DFT results

When cubic Pb$_{31}$Se$_{32}$Sr (Pm$\bar{3}$m) (NM calculation) is calculated with r2SCAN+rVV10, the theoretical energy gap is 0.58 eV.
When NaCl-type GdSb is calculated with r2SCAN+rVV10, the K$_0$ is 63 GPa.
We ran r2SCAN+U on monoclinic O$_{12}$V$_5$ (P2$_1$/c) and found that its Li insertion capacity is 59 mAh/g.
When tetragonal In$_2$MgTe$_4$ (I$\bar{4}$) is calculated with HSE06, the theoretical energy gap is 2.01 eV.
When ZnInGaTe4 (I-4) is calculated with HSE06+D3, the theoretical energy gap is 1.76 eV.
We ran G₀W₀@r2SCAN (with r2SCAN's spin-orbit coupling added) on wolframite-type ScNbO4 (P2/c) and found that its theoretical G0W0+SOC direct band gap is 5.52 eV and its theoretical ΔE$_g$ (direct minus fundamental, SOC-corrected G0W0) is 0.04 eV.
When In2TeSe (R3m) is calculated with r2SCAN, the E$_b$ (hydrogenic donor) is 18.5 meV, the donor Bohr radius is 39.9 angstrom and the effective static dielectric constant seen by a point charge is 9.7.
When monoclinic Mg$_2$Pd$_8$Sb (C2/m) is calculated with r2SCAN, the K$_0$ is 141 GPa.